Calculated properties

Lu5Re2C7 [Cmmm] by r2SCAN -> n(Lu 5d) per atom summed over filled states 2.1, lutetium 5d band centre (filled states only, Fermi level at zero) -3.84 eV, n(Lu 4f) per atom summed over filled states 14, lutetium 4f band centre (filled states only, Fermi level at zero) -4.34 eV, n(Re 5d) per atom summed over filled states 5.5, rhenium 5d band centre (filled states only, Fermi level at zero) -3.60 eV